| crystal | space group | system | functional | remark | result |
|---|---|---|---|---|---|
| gaseous Rh(SiH3)(CO)3 | - | name: tricarbonyl(silyl)rhodium | binary-encounter-Bethe (BEB) theory on G0W0 levels//ωB97X-D3(BJ) | not checked against measurements | total electron-impact ionization cross section at 10 eV 0.321 Å²; total electron-impact ionization cross section at 12 eV 1.34 Å²; total electron-impact ionization cross section at 15 eV 3.39 Å²; total electron-impact ionization cross section at 20 eV 7.20 Å²; total electron-impact ionization cross section at 30 eV 13.3 Å²; total electron-impact ionization cross section at 50 eV 18.2 Å² |
| reaction Ru(dmpd)2* → Ru(dmpd)* + dmpd* on Ru(0001) precovered with 5.0 H per nm² | - | 1.59 nm² cell, dmpd: 2,4-dimethylpentadienyl | r2SCAN+rVV10//rev-vdW-DF2 | the same calculation in rev-vdW-DF2 missed its lab check on clean surfaces' barriers; the barrier may be far too high, as the path may not begin at the reactant's lowest pose; the search may have missed a lower arrangement of the layer; any barrier to entering the layer is left out; DFT didn't follow the whole path; the saddle is mainly another motion than the bond's breaking | energy of the transition state relative to the gas-phase reactant -0.85 eV |
| amorphous Ga-Zn oxide (Ga:Zn = 1:2) | - | defect-free, quenched sample 3 | LAK ΔSCF on r2SCAN geometries | such values missed their lab check; a learned potential made the glass | change in the mean binding-energy difference O 1s less Ga 2p (relative to crystalline β-Ga2O3) -0.07 eV; change in the mean binding-energy difference O 1s less Zn 2p (relative to crystalline ZnO) -0.06 eV |
| Si(100)-(2×1), with one H on each dimer atom | - | band of the Si-H stretch of SiH bonded to three Si (the higher in wavenumber of 2 such; 2 modes per cell) at the reacting site after the step Si-H* + Mo(NtBu)2(NMe2)2 → Si-Mo(NtBu)2(NMe2)* + HNMe2, 1.2 nm² cell | r2SCAN+rVV10 | the product may have lower forms | mean length of the stretching bonds 1.489 Å; Cartesian force constant between the bond's two atoms (along the bond) 16.3 eV/Å² |
| hydrolysis of the Si–Ge bond in the SiGe cluster model Si(GeH3)(OH)2-GeH3 by H2O in aqueous solution | - | associative reaction in pure water with 4 more waters included explicitly | ωB97M-V/C-PCM//B3LYP-D4 | this method missed its lab check; the change with temperature is unreliable; ωB97M-V's barriers for Ge and SiGe are far above those from measured etch rates | log10 of the Eyring rate per bond in s⁻¹ (80 °C, in pure water) 0.3; log10 of the Eyring rate per bond in s⁻¹ (160 °C, in pure water) 0.8 |
| WS2 | - | recoiling W atom, 2H polytype, bonded to 6 S, 150-atom cell at 0 K, at r2SCAN+rVV10's lattice, kicked about 3° off [0001], 48° from pointing at a bonded neighbour, on a line that passes 0.2 Å from the S atom 4.7 Å ahead, one trajectory after a recoil of 15.7 eV | r2SCAN molecular dynamics | - | distance of the struck atom from its site (at 93.67 fs) 2.04 Å; distance of the struck atom from its site (at 141.45 fs) 2.52 Å; distance of the struck atom from its site (at 209.66 fs) 2.59 Å; distance of the struck atom from its site (at 314.23 fs) 2.08 Å; distance of the struck atom from its site (at 473.35 fs) 2.32 Å |
| a shorted capacitor of polar (Pca21) Hf0.5Zr0.5O2 (001) between Ti-ended TiN(111) electrodes | - | 8 cation planes thick, ordered alloy, rock-salt TiN strained to fit the film, abrupt single-domain model, polarization counted from cubic fluorite, with Zr in place of all the outermost cations at its top interface | r2SCAN+rVV10 | not checked against measurements; electrons in the film probably pin an interface's barrier | difference between the polarities in the two interfaces' mean electron barrier (polarized up minus down) -0.09 eV |
| homogeneous gas-phase protolytic reaction between MoCl4 and HBr producing MoBrCl3 and HCl | - | - | PBE0-D3(BJ)//ωB97X-D3(BJ) | the same calculation in ωB97M-V missed its lab check on transition metals' reaction enthalpies | reaction enthalpy at 298 K -8.2 kJ/mol |
| the transition state of the gas-phase ligand exchange ZrF4 + BCl3 → ZrClF3 + BCl2F | - | singlet path, step 2 of 2 | ωB97X-D3(BJ) | - | Zr-F distance (bond that the reaction breaks) 2.28 Å; Zr-F Mayer bond order (bond that the reaction breaks) 0.24; B-Cl distance (bond that the reaction breaks) 2.16 Å; B-Cl Mayer bond order (bond that the reaction breaks) 0.54; Zr-Cl distance (bond that the reaction forms) 2.48 Å; Zr-Cl Mayer bond order (bond that the reaction forms) 0.71 |
| hydroxylated wurtzite ZnO(0001), with 5.6 bridging OH per nm² | - | surface Zn atom (bonded to 4 O; 1.3 Å below the adsorbate-free surface's top heavy atom; Zn-O 1.98 to 2.10 Å) beside the adsorbed product of the step OH* + AcOH → OAc* + H2O, coverage 0.92 per nm² | r2SCAN on r2SCAN+rVV10 geometries | the slab has an unscreened polarization field; the product may have lower forms | Bader charge of Zn (ground state) 1.29 e; Bader charge of Zn (with the core hole, counting its charge) 1.85 e |
| CHCC* → CCC* + H* on Co/Si-terminated CoSi2(110) | - | - | r2SCAN+rVV10//rev-vdW-DF2 | the same calculation in rev-vdW-DF2 missed its lab check | activation barrier from the adsorbed reactant 1.52 eV |
| Sb on the Si site at the Pnma NiSi(010)/Ta-terminated WC-type TaN(0001) coincidence interface | - | on the most loosely packed Si site, 1.42 nm²/solute, 5:19 matched surface cells, rotated 7.4°, TaN strained by 3.5%/-3% | r²SCAN | not checked against measurements; an idealized interface, with no sites tried inside the TaN | segregation energy from a substitutional site in bulk NiSi (negative if bound) -0.36 eV |
| reaction Ni(Me-amd)2(g) + Si2H6(g) → NiSi2(s) + 2 HMe-amd(g) + 2 H2(g) | - | HMe-amd: N,N'-dimethylacetamidine, Me-amd: N,N'-dimethylacetamidinate | ωB97M-V with measured sublimation enthalpies and rev-vdW-DF2's formation energy of the solid | this method missed its lab check | reaction enthalpy at 298 K -3.10 eV |
| elementary step Si2H6(ads) → SiH3SiH2(ads) + H(ads) on NiSi(111) terminated by both Ni and Si, at a 1-dimethylamino-2-propoxide precoverage of 1.9 nm⁻² | - | 1.54 nm² cell, dmap: 1-dimethylamino-2-propoxide | harmonic transition-state theory on r2SCAN+rVV10//rev-vdW-DF2 | the same calculation in rev-vdW-DF2 missed its lab check on clean surfaces' barriers; an adsorbed state may be short-lived; the layer has a lower arrangement that the search missed; the surface itself rearranges | log10 of the forward rate constant in s⁻¹ (200 °C) 12.8; log10 of the forward rate constant in s⁻¹ (300 °C) 12.9; log10 of the forward rate constant in s⁻¹ (400 °C) 12.9 |
| Nb | Im-3m, no. 229 | Cl interstitial migration, at the highest-energy saddle point for 3D diffusion, Cl coordinated by 8 Nb | r²SCAN | - | vibrational energy ħω of Cl in the fixed host (lower of two modes across the path) 48 meV; vibrational energy ħω of Cl in the fixed host (higher of two modes across the path) 48 meV |
| Al | Fm-3m, no. 225 | Br interstitial migration | PBEsol on rescaled r2SCAN geometries | not checked against measurements; the small cell strains the interstitial, raising its energy; the small cell strains the saddle, raising its energy; the barrier differs much at the rougher settings that chose the path | migration barrier for diffusion in three dimensions (without zero-point energy) 0.32 eV; migration barrier for diffusion in three dimensions (with zero-point energy from r2SCAN) 0.30 eV |
| wurtzite GaN | P63mc | Be on Ga's site next to a vacancy of Ga, charge -2, spin 1, about C1 symmetry, nucleus: N with 3 Ga at 1.92 to 1.93 Å, 3.63 Å from the atom with the most spin | HSE | - | isotropic ¹⁴N hyperfine coupling a 18.5 MHz; axial ¹⁴N hyperfine coupling b (A∥ = a + 2b) 19.2 MHz; quadrupole coupling eQVzz/h of ¹⁴N 4.12 MHz; field-gradient asymmetry η 0.04; net spin on the atom (in its Voronoi cell) 0.845 electrons; net s spin on the atom (in its PAW sphere) 0.024 electrons |
| (-111)-oriented monoclinic ZrO2 after surface hydroxylation (4.5 × 10¹⁴ OH/cm² in bridging sites) | - | Cl atom (bonded to Ta, and to Zr of the surface) of intact adsorbed TaCl5, coverage 0.75 × 10¹⁴ cm⁻² | r2SCAN on r2SCAN+rVV10 geometries | a bond of the surface opens | Bader charge of Cl (ground state) -0.66 e; Bader charge of Cl (with the core hole, counting its charge) 0.02 e; adsorbate's gain of Bader electrons with the core hole (which overstates the charge transfer) 0.16 |
| interstitial oxygen near the interface between amorphous Al2O3 and the underlying amorphous InGaZnO4 | - | d = 0.9 Å from interface 2 into a-Al2O3, bonding: 2 O (q = +2), 3 Al (q = -2) | HSE | one site in one model; the glass itself may hold the carrier; its depth differs with its charge; this method missed its lab check | transition level above valence band of amorphous InGaZnO4 (+2/+1) 0.21 eV; transition level below conduction band of amorphous InGaZnO4 (+2/+1) 2.42 eV; transition level above valence band of amorphous Al2O3 (+2/+1) 0.04 eV; transition level below conduction band of amorphous Al2O3 (+2/+1) 5.39 eV |
| Zn2SnO4 (P4122) with Ge on 6.25% of the Zn sites (1.5×10²¹ cm⁻³) | - | periodic array of neutral dopants, site beside 4 O, at the undoped r2SCAN lattice, site symmetry 2, no spin-orbit coupling | HSE06 on r2SCAN geometries | not checked against measurements; another form is close in energy, and other methods may prefer it | shift of the valence band edge on doping (aligned at the host's cores) -0.026 eV; spectral weight kept by the valence band edge 97 %; share of the valence band edge on Ge 0.1 % |
| Si4O5N2-on-silicon system with (001) substrate orientation | - | O atom (bonded to 3 Si at 1.77 to 1.93 Å; 2.6 Å from the defect's centre; 0.6 Å into the Si from the interface) at interstitial H (charge +1; 0.1 Å into the Si from the interface) in a stack | r2SCAN ΔSCF on HSE06 geometries | atoms' shifts narrowly missed their lab check; one small model of the interface; includes a wider rearrangement of the stack; atoms move off their sites; includes this model's interface dipole | core-level O 1s binding-energy shift (relative to the mean line inside the amorphous Si4O5N2 without the defect) 0.99 eV |
| interstitial Ag in amorphous Ta2O5 | - | defect charge -1, EF at mid-gap, mean over cells (lowest-energy site in each) | HSE06 on r2SCAN geometries | not checked against measurements; a learned potential made the glass; the glass settled further in some cells; charge or spin leaves the guest in some cells | solution energy (against a free Ag atom) 1.57 eV |
| rutile GeO2 (P42/mnm) doped with Mo on 4.17% of the Ge sites (1.5×10²¹ cm⁻³) | - | regularly spaced neutral dopants, constrained to the pristine r2SCAN cell, no SO coupling | TASK on r2SCAN geometries | not checked against measurements | calculated mean energy of the second-lowest majority-spin impurity band in the gap (above the valence band edge) 2.26 eV; calculated bottom of the second-lowest majority-spin impurity band in the gap (above the valence band edge) 2.24 eV; calculated top of the second-lowest majority-spin impurity band in the gap (above the valence band edge) 2.29 eV; filling of the second-lowest majority-spin impurity band in the gap 100 %; share on Mo of the second-lowest majority-spin impurity band in the gap 70 %; share on Mo's neighbors of the second-lowest majority-spin impurity band in the gap 21 % |
| non-crystalline TiSi2O6 | - | one N2 molecule, at one cell's bottleneck, in a ring of 2 Ti, 4 Si and 6 O atoms, centred 2.24 Å from the nearest atom of the undisturbed glass, closest contact N to O 2.55 Å | r2SCAN on r2SCAN+rVV10 geometries | not checked against measurements; a learned potential made the glass; bonds of the glass change | barrier to permeation (highest point of the easiest path through the glass, relative to the free gas) 1.21 eV; barrier to diffusion (highest point of the easiest path through the glass, relative to the lowest site) 1.29 eV |
| SiH2Cl2* → SiHCl2* + H* over Si-terminated tetragonal WSi2(112) in the presence of 9.6 CO per nm² | - | surface cell area 1.24 nm² | harmonic transition-state theory on rev-vdW-DF2 | this method missed its lab check on clean surfaces' barriers; the surface itself rearranges; the layer rearranges into a lower form than its reference; the layer has a lower arrangement that the search missed; counts from the reactant's rearranged layer; the top may be too high, as its layer is in a higher form than the reactant's; the search may have missed a lower arrangement of the layer; may include a further rebuilding of the surface; the layer is metastable; only an estimate, as no saddle converged | log10 of the forward rate constant in s⁻¹ (200 °C) -5.2; log10 of the forward rate constant in s⁻¹ (300 °C) -2.3; log10 of the forward rate constant in s⁻¹ (400 °C) -0.3 |
| surface step Co(CO)4(ads) → Co(CO)3(ads) + CO(ads) on Al/Co-terminated CoAl(110) with a preadsorbed CH3CH(CH2)CH3 coverage of 2.2 nm⁻² | - | surface cell area 0.91 nm² | optB88-vdW//rev-vdW-DF2 | the same calculation in rev-vdW-DF2 missed its lab check on clean surfaces' barriers; it may split as it lands | activation barrier from the adsorbed reactant 0.04 eV |
| a regular Si-Si bond with added NH near the interface of SiO2 on Si0.5Ge0.5(001) strained to Si | - | 1.6 Å into the Si0.5Ge0.5 from interface 1 | r²SCAN | one site in one model; this method missed its lab check | N-H bond length (charge state 0) 1.015 Å; harmonic N-H stretch wavenumber (charge state 0) 3501 cm-1; anharmonic N-H stretch wavenumber (charge state 0) 3350 cm-1; harmonic N-D stretch wavenumber (charge state 0) 2558 cm-1; anharmonic N-D stretch wavenumber (charge state 0) 2477 cm-1 |
| amorphous multicomponent oxide with In, Ga and Zn cations in a mole ratio of 2:3:1 | - | O atom (bonded to 2 In and 1 Ga at 1.84 to 2.20 Å), quenched, defect-free, sample ID 4 | LAK on r2SCAN geometries | such values missed their lab check; a learned potential made the glass | quadrupole coupling C_Q of ¹⁷O 3.70 MHz |
| gaseous VEt4 | - | name: tetraethylvanadium | ωB97X-D3(BJ) | - | Hirshfeld charge on the V atom 0.42 e; Hirshfeld charge on each ethyl ligand -0.11 e; Hirshfeld spin population on the V atom 1.02; Hirshfeld spin population on each ethyl ligand -0.01 |
| β-Si3N4(0001) functionalized with NH2 at 6.0/nm² and NH at 6.0/nm² | - | band of the antisymmetric Si-N stretch of NH bonded to two Si (mixed with the bend of NH bonded to two Si; 9 modes per cell), cell area 1.5 nm² | GGA-PBEsol | not checked against measurements | infrared intensity (per cell, field normal to the surface) 30 km/mol |
| ligand redistribution Ti(C2H5)Cl3(g) + Zn(C2H5)2(g) → Ti(C2H5)2Cl2(g) + Zn(C2H5)Cl(g) | - | - | transition-state theory with Eckart tunneling on PBE0-D3(BJ)//ωB97X-D3(BJ) | not checked against measurements; a lower saddle may exist; overstated, as the saddle lies below the reactants | log10 of the rate constant in cm³ molecule⁻¹ s⁻¹ (100 °C, high-pressure limit) -16.9; log10 of the rate constant in cm³ molecule⁻¹ s⁻¹ (200 °C, high-pressure limit) -16.9; log10 of the rate constant in cm³ molecule⁻¹ s⁻¹ (300 °C, high-pressure limit) -16.8; log10 of the rate constant in cm³ molecule⁻¹ s⁻¹ (400 °C, high-pressure limit) -16.8 |
| diamond (C) | - | Mg–B complex (Mg(C)–B(C)), charge +1, spin 1, about C3v symmetry, nucleus: C with 3 C at 1.48 to 1.50 Å and 1 Mg at 1.92 Å, with the most spin, mean of 3 alike | PBEsol on HSE06 geometries | - | isotropic ¹³C hyperfine coupling a 23.8 MHz; axial ¹³C hyperfine coupling b (A∥ = a + 2b) 21.2 MHz; net spin on the atom (in its Voronoi cell) 0.354 electrons |